First-principles data

Formula, System, Theory, Remark, Result
a-TiO2 with an OH site density of 4.1 sites/nm², "reaction O-[C4H12NSi]* + HfCl4 → O-HfCl3* + [C4H12NSi]Cl* at a full inhibitor layer of bis(dimethylamino)dimethylsilane (bound by SiMe2(NMe2)2 + H* → SiC4H12N* + C2H7N; 2.0 per nm²), 1.46 nm² cell", HSE06-D3(BJ)//r2SCAN+rVV10, not checked against measurements; one patch of a glass that a learned potential made, transition-state energy (relative to the separated reactants) -0.40 eV; activation barrier (from the adsorbed state) 1.06 eV; reaction energy (from the separated reactants to the adsorbed products) -0.95 eV
a-HfO2 with an OH site density of 6.7 sites/nm², "reaction O-H* + Hf(MeCp)2Me(OMe) → O-Hf(MeCp)2Me* + MeOH (Hf(MeCp)2Me(OMe) = methoxo(methyl)bis(methylcyclopentadienyl)hafnium) at a full inhibitor layer of acetic acid (bound by AcOH + OH* → C2H3O2* + H2O; 6.7 per nm²), less one molecule per cell,, 1.19 nm² cell", ωB97M-V//r2SCAN+rVV10, "not checked against measurements; a surface atom is drawn up, over an unknown barrier; an unconfirmed saddle; one patch of a glass that a learned potential made", "transition-state energy (relative to the separated reactants) 0.45 eV; activation barrier (from the adsorbed state) 1.33 eV; shift of the transition-state energy by the inhibitor (inhibited less uninhibited surface, each at its best site) 1.19 eV"
clean W(110), "reaction Hf(OiPr)4 → C12H27HfO4* + H* (by C-H scission; Hf(OiPr)4 = tetraisopropoxohafnium) at a full inhibitor layer of acetylacetone (enol) (bound by Hacac → C5H7O2* + ½ H2; 2.7 per nm²), 1.48 nm² cell", r2SCAN+rVV10, not checked against measurements, "transition-state energy (relative to the separated reactants) 1.29 eV; activation barrier (from the adsorbed state) 2.21 eV; shift of the transition-state energy by the inhibitor (inhibited less uninhibited surface, each at its best site) 4.64 eV; reaction energy (from the separated reactants to the adsorbed products) 0.47 eV"
a-Ta2O5 with an OH site density of 4.7 sites/nm², "reaction Ru(tmm)(CO)3 → Ru(tmm)(CO)2* + CO (Ru(tmm)(CO)3 = tricarbonyl(trimethylenemethane)ruthenium) at a full inhibitor layer of (dimethylamino)trimethylsilane (bound by SiMe3(NMe2) + H* → SiC3H9* + C2H7N; 3.9 per nm²), 1.27 nm² cell", rev-vdW-DF2//r2SCAN+rVV10, "not checked against measurements; from a constrained structure, not a true saddle; one patch of a glass that a learned potential made; the slab has a lower form", "transition-state energy (relative to the separated reactants) 5.77 eV; activation barrier (from the adsorbed state) 6.25 eV; shift of the transition-state energy by the inhibitor (inhibited less uninhibited surface, each at its best site) 4.88 eV"
clean Ru(0001), "reaction HfCp(NMe2)3 → Hf(C5H5)(NMe2)2* + NMe2* (HfCp(NMe2)3 = (cyclopentadienyl)tris(dimethylamido)hafnium) at a full inhibitor layer of iodoethane (bound by EtI → C2H4* + I* + ½ H2; 2.5 per nm²), 1.57 nm² cell", optB88-vdW//r2SCAN+rVV10, "not checked against measurements; from a constrained structure, not a true saddle; the inhibitors move aside, over an unknown barrier", "transition-state energy (relative to the separated reactants) 1.62 eV; activation barrier (from the adsorbed state) 2.62 eV; shift of the transition-state energy by the inhibitor (inhibited less uninhibited surface, each at its best site) 3.32 eV"
amorphous SiO2 with 4.1 OH per nm², "reaction O-H* + HfCl4 → O-HfCl3* + HCl at a full inhibitor layer of HCOOH (bound by HCOOH + OH* → CHO2* + H2O; 4.1 per nm²), less one molecule per cell,, 1.45 nm² cell", ωB97M-V//r2SCAN+rVV10, not checked against measurements; one patch of a glass that a learned potential made; the slab has a lower form, "transition-state energy (relative to the separated reactants) -0.65 eV; activation barrier (from the adsorbed state) 0.60 eV; shift of the transition-state energy by the inhibitor (inhibited less uninhibited surface, each at its best site) 0.07 eV; reaction energy (from the separated reactants to the adsorbed products) -1.00 eV; reaction energy (from the separated reactants to the separated products) -0.61 eV"
bare TiN(100) surface, "reaction Ru(dmbd)(CO)3 → Ru(CO)3* + dmbd* (Ru(dmbd)(CO)3 = tricarbonyl(2,3-dimethylbutadiene)ruthenium) at a full inhibitor layer of pyridine (bound by pyridine → C5H4N* + ½ H2; 4.5 per nm²), 1.78 nm² cell", rev-vdW-DF2//r2SCAN+rVV10, "not checked against measurements; from a constrained structure, not a true saddle", "transition-state energy (relative to the separated reactants) 5.85 eV; shift of the transition-state energy by the inhibitor (inhibited less uninhibited surface, each at its best site) 6.35 eV"
amorphous Si3N4 with 4.3×10¹⁴ cm⁻² NH2 and 4.3×10¹⁴ cm⁻² NH, "reaction N-H* + Ru(EtCp)2 → N-Ru(EtCp)* + EtCpH (Ru(EtCp)2 = bis(ethylcyclopentadienyl)ruthenium) at a full inhibitor layer of 1,2,4-triazole (bound by triazole + NH2* → C2H2N3* + NH3; 3.4 per nm²), less one molecule per cell,, 1.16 nm² cell", optB88-vdW//r2SCAN+rVV10, not checked against measurements; its edge-sharing tetrahedra may be unusually reactive; one patch of a glass that a learned potential made; the slab has a lower form, "transition-state energy (relative to the separated reactants) 1.74 eV; activation barrier (from the adsorbed state) 3.10 eV; shift of the transition-state energy by the inhibitor (inhibited less uninhibited surface, each at its best site) 0.44 eV; reaction energy (from the separated reactants to the adsorbed products) 0.80 eV; reaction energy (from the separated reactants to the separated products) 1.67 eV"
a-Al2O3 with an OH site density of 7.2 sites/nm², "reaction Mo(CO)6 → Mo(CO)5* + CO at a full inhibitor layer of 1,3-dimethylimidazol-2-ylidene (bound by IMe → IMe*; 0.9 per nm²), 1.11 nm² cell", r2SCAN+rVV10, not checked against measurements; one patch of a glass that a learned potential made; the slab has a lower form, transition-state energy (relative to the separated reactants) 0.24 eV; activation barrier (from the adsorbed state) 1.11 eV; reaction energy (from the separated reactants to the adsorbed products) -0.39 eV; reaction energy (from the separated reactants to the separated products) -0.17 eV
clean Cu(111), "reaction HfCp(NMe2)3 → C11H22HfN3* + H* (by C-H scission; HfCp(NMe2)3 = (cyclopentadienyl)tris(dimethylamido)hafnium) at a full inhibitor layer of 1-hexyne (bound by BuCCH → C6H9* + ½ H2; 6.1 per nm²), less one molecule per cell,, 1.48 nm² cell", optB88-vdW//r2SCAN+rVV10, "not checked against measurements; a surface atom is drawn up, over an unknown barrier; from a constrained structure, not a true saddle", "transition-state energy (relative to the separated reactants) 2.30 eV; activation barrier (from the adsorbed state) 3.25 eV; shift of the transition-state energy by the inhibitor (inhibited less uninhibited surface, each at its best site) 2.84 eV"
a-SiN:H with 20 at.% H (Si44N62H26 model), "reaction Si-H + CH3OH → Si-OCH3 + H2 of one molecule with one Si-H bond, at one 1.48 Å bond picked as typical, with the attacked Si bonded to 1 H and 3 N, and the leaving H to 1 Si", r2SCAN+rVV10, "barely checked against measurements; the glass is a bond-switching model; probably about 0.2 eV too low, to judge by coupled cluster on molecules", transition-state energy (relative to the free gas and the empty glass) 2.04 eV; activation barrier (from the molecule's lowest state beside the bond) 2.04 eV
bridged organosilica glass (SiCOH) with 25% CH2 and 75% O bridges (simulated as Si32C16O48H32), "reaction Si-C + HCl → Si-Cl + H-C of one molecule with one Si-C bond, mean over 3 typical bonds", PBE0-D3(BJ) on r2SCAN+rVV10 geometries, "barely checked against measurements; the glass is a bond-switching model; probably about 0.2 eV too low, to judge by coupled cluster on molecules", transition-state energy (relative to the free gas and the empty glass) 1.70 eV; activation barrier (from the molecule's lowest state beside the bond) 1.98 eV
"amorphous Si28B6P4O75 (BPSG, 3 B : 2 P : 14 Si)", "reaction P-O + H2 → P-H + H-O of one molecule with one P-O bond, mean over 3 typical bonds", r2SCAN on r2SCAN+rVV10 geometries, "barely checked against measurements; the glass is a bond-switching model; probably about 0.2 eV too low, to judge by coupled cluster on molecules; the H passes by way of another atom; at some sites a higher saddle may lie on the way", transition-state energy (relative to the free gas and the empty glass) 2.26 eV; activation barrier (from the molecule's lowest state beside the bond) 2.15 eV
a-SiCN:H with 39 at.% H (modeled as Si36N22C28H54), "reaction Si-N + CH3OH → Si-OCH3 + H-N of one molecule with one Si-N bond, at one 1.77 Å bond picked for a low transition state, with the attacked Si bonded to 2 N and 2 C, and the leaving N to 1 H and 2 Si at angles of 116° and 118° to the bond", PBE0-D3(BJ) on r2SCAN+rVV10 geometries, "barely checked against measurements; the glass is a bond-switching model; probably about 0.2 eV too low, to judge by coupled cluster on molecules; the attacked bond doesn't fully break", transition-state energy (relative to the free gas and the empty glass) 0.38 eV; activation barrier (from the molecule's lowest state beside the bond) 0.94 eV
clean Co(0001), "reaction MoO2Cl2 → MoO2Cl* + Cl* at a full inhibitor layer of aniline (bound by aniline → C6H6N* + ½ H2; 2.0 per nm²), less one molecule per cell,, 1.47 nm² cell", rev-vdW-DF2//r2SCAN+rVV10, "not checked against measurements; from a constrained structure, not a true saddle", transition-state energy (relative to the separated reactants) -2.37 eV; activation barrier (from the adsorbed state) 0.29 eV
Si27C18O45H54 model of organosilicate glass (SiCOH) with a methyl-to-silicon ratio of 2:3, "reaction Si-CH3 + HBr → Si-Br + CH4 of one molecule with one Si-CH3 bond, mean over 3 typical bonds", r2SCAN on r2SCAN+rVV10 geometries, "barely checked against measurements; the glass is a bond-switching model; probably about 0.2 eV too low, to judge by coupled cluster on molecules; at some sites a higher saddle may lie on the way", transition-state energy (relative to the free gas and the empty glass) 1.74 eV; activation barrier (from the molecule's lowest state beside the bond) 1.87 eV